| Formula | Space group | Case | Functional | VBM depth below vacuum [eV] |
|---|---|---|---|---|
| La2Zr2O7 | #12 | (111)-oriented surface, terminated by O over O and La, from the bulk band edges | DFT-HSE06 | 6.61 |
| YWB4 | #55 | (010)-oriented surface, terminated by B over B and Y, from the bulk band edges | DFT-r2SCAN | 4.45 |